| compound | symmetry | case | functional | result | measured |
|---|---|---|---|---|---|
| Hf2GaB6 | P6/mmm | - | MS2 | DOS near EF (about ±0.2 eV) 0.174 states/eV per atom | - |
| ordered Sn0.4Si0.2Ge0.4 | R3m | - | r2SCAN meta-GGA | DOS near EF (about ±0.2 eV) 0.071 states/eV per atom | - |
| BaCd3Te4 | P4/mmm | on the lattice of BaCa3Te4 | r2SCAN meta-GGA | DOS near EF (about ±0.2 eV) 0.407 states/eV per atom | - |
| RhAuAg4 | Pmmm | - | PBEsol+SOC | DOS near EF (about ±0.2 eV) 0.641 states/eV per atom; maximum site-projected spin moment 0.307 Bohr magnetons; magnitude of the largest atomic orbital magnetic moment 0.086 Bohr magnetons | - |
| HfSn2 | Cmcm | (001) in-plane biaxial strain of -2.25% | DFT (PBEsol) | DOS near EF (about ±0.2 eV) 0.374 states/eV per atom; strain energy Es 9.243 meV atom⁻¹; average in-plane normal stress (+ tensile, − compressive) -3.079 GPa | - |
| PbSi3CGe3 | Pmm2 | (100) in-plane biaxial strain of +1.2% | r2SCAN meta-GGA | DOS near EF (about ±0.2 eV) 0.012 states/eV per atom; strain energy Es 3.511 meV atom⁻¹; average in-plane normal stress (+ tensile, − compressive) 2.251 GPa | - |
| SrMoAsO6 | P312 | - | HSE06 hybrid DFT | DOS near EF (about ±0.2 eV) 0.233 states/eV per atom | - |
| CaF2-type CoSi2 | - | (001) in-plane biaxial strain of +1% | r2SCAN meta-GGA | DOS near EF (about ±0.2 eV) 0.328 states/eV per atom; ⟨vF⟩ 7.740 10⁵ m/s; directionally averaged bare plasma frequency 6.478 eV; ωp (basal plane) 6.530 eV; unscreened plasma frequency along c 6.372 eV; ⟨ρλ⟩ (orientational average) 9.412 10⁻¹⁶ Ω m² | unstrained CoSi2 (Fm-3m): plasma energy = 5.8 eV (optical) |
| CV2 | P-3m1 | strained +3.6% in shear between [0001] and [1-100] | r2SCAN meta-GGA | DOS near EF (about ±0.2 eV) 0.467 states/eV per atom; ⟨vF⟩ 2.471 10⁵ m/s; strain energy Es 2.489 meV atom⁻¹; shear component of the stress tensor 1.237 GPa | - |
| Sc2ZrS4 | Cmmm | - | r2SCAN-L | DOS near EF (about ±0.2 eV) 0.484 states/eV per atom | - |
| NiCo2SiGe | P-6m2 | pressurized to 12 GPa | DFT (PBEsol) | DOS near EF (about ±0.2 eV) 0.833 states/eV per atom; directionally averaged bare plasma frequency 4.260 eV; ωp (basal plane) 4.662 eV; unscreened plasma frequency along c 3.311 eV; ⟨ρλ⟩ (orientational average) 10.61 10⁻¹⁶ Ω m²; basal-plane ρλ 9.265 10⁻¹⁶ Ω m² | - |
| VWGe2Si2 | P4mm | - | rev-vdW-DF2 | DOS near EF (about ±0.2 eV) 0.332 states/eV per atom | - |